Calculations on the (110) surface of Pb3Se2Te (P2/m) (11.4 Å film) with PBEsol yield a surface energy of 0.4 J/m².

Calculations on the HfCoGe (001) surface (Pnma) (14.2 Å thick film) with LDA (remark: doubtful: it includes the strain energy of another functional's geometry) yield a surface energy of 2.8 J/m².